LDA (VWN) predicts that cubic AlCoMnPt (110) [No. 216] (4.2 Å thick film) has a DOS near E_F (about ±0.2 eV) of 0.809 states/eV per atom and a largest atomic spin magnetic moment of 3.602 μ_B. rMS-RPBEl gives the (010) surface of NbPdSi [Pnma] (9.4 Å film) a DOS near E_F (about ±0.2 eV) of 0.725 states/eV per atom. MS1 predicts that monoclinic Bi2In3Sr2 (100) [No. 12] (5.6 Å thick film) has a DOS near E_F (about ±0.2 eV) of 0.339 states/eV per atom. r²SCAN gives trigonal Ag6Ca2Zn (10-10) [No. 164] (10.1 Å thick film) (remark: doubtful) a DOS near E_F (about ±0.2 eV) of 0.392 states/eV per atom. r²SCAN gives tetragonal AlFe2 (100) [No. 139] (5.7 Å thick film) a DOS near E_F (about ±0.2 eV) of 0.456 states/eV per atom, a near-E_F spin polarization of -20.59 % and a largest atomic spin magnetic moment of 2.952 μ_B. HSE06 gives tetragonal AgHfZr (100) [No. 129] (7.7 Å thick film) a DOS near E_F (about ±0.2 eV) of 0.532 states/eV per atom. PBEsol predicts that orthorhombic IrTa (100) [No. 51] (6.9 Å thick film) has a DOS near E_F (about ±0.2 eV) of 1.189 states/eV per atom. optB88-vdW predicts that rhombohedral PdRhSe3 (10-10) [No. 148] (5.5 Å thick film) has a DOS near E_F (about ±0.2 eV) of 0.640 states/eV per atom. r²SCAN+SOC predicts that monoclinic AgBa4Ge (001) [No. 15] (6.2 Å thick film) has a DOS near E_F (about ±0.2 eV) of 0.703 states/eV per atom. vdW-DF3-opt2 gives trigonal CuMg6Pd2 [No. 164] a DOS near E_F (about ±0.2 eV) of 0.361 states/eV per atom. r²SCAN+rVV10+SOC predicts that cubic CHf2Rh6 [No. 225] has a DOS near E_F (about ±0.2 eV) of 0.648 states/eV per atom. r²SCAN+SOC predicts that tetragonal Cu2MoTi3 [No. 123] has a DOS near E_F (about ±0.2 eV) of 1.151 states/eV per atom.